Computed values

Compound & Case & Theory & Remark & Electron affinity [eV] \\
\hline
ZrHfSe4 & ultrathin sheet, +1% biaxial strain in its plane & HSE06@PBE & - & 4.7 \\
In6TeS5 & ultrathin sheet, -0.75% uniaxial strain along a shortest lattice vector & DFT (PBEsol) & doubtful & 4.4 \\